Compound; Symmetry; System; Theory; Remark; Result
BaCaPBr; No. 166; -; r2SCAN meta-GGA; -; volume per atom 34.1 Å³/atom
Ce2FeCo3P4; No. 21; -; optB86b-vdW; -; "density of states N(E) averaged over approximately EF ± 0.4 eV 1.401 states/eV per atom; spin polarisation near the Fermi level 2.69 %; maximum local spin moment 0.635 μ_B"
LaAs2O4I; No. 123; -; HSE06 hybrid DFT; -; E_form -1.54 eV per atom
Y2LaCu; No. 99; -; r2SCAN meta-GGA; -; "basal-plane ρλ 10.37 10⁻¹⁶ Ω m²; out-of-plane (c-axis) ρλ product 24.79 10⁻¹⁶ Ω m²"
MgCd2Se3; No. 164; fixed MgCd2S3 cell; r2SCAN meta-GGA; -; calculated min. direct gap 1.449 eV
ordered YSi1.5Ge0.5; No. 20; -; BEEF-vdW; -; E_form -0.49 eV per atom
ordered Mg0.125Cd0.875O; No. 156; -; r2SCAN meta-GGA; -; volume per atom 15.6 Å³/atom
Fr2MoOBr5; No. 107; -; HLE17; doubtful; hole conductivity effective mass (directional harmonic mean) 2.159 m_0
KNaLiVSe4; I-4; -; WC; -; hole conductivity effective mass (directional harmonic mean) 0.824 m_0
CsFeF6; No. 166; -; B3LYP; -; wavenumber of the lowest-lying optical phonon at the Brillouin zone centre (negative if imaginary) 15.28 cm^-1
ordered InSe0.75S0.25; No. 160; -; DFT-LDA; -; "hole conductivity effective mass (directional harmonic mean) 0.112 m_0; shear modulus (VRH average) 16.38 GPa; E_Hill 41.69 GPa; c11 75.17 GPa; c12 24.76 GPa"
Ag2ZnIn; No. 119; -; GGA-PBEsol; without LO-TO splitting; top zone-centre optical mode 162 cm^-1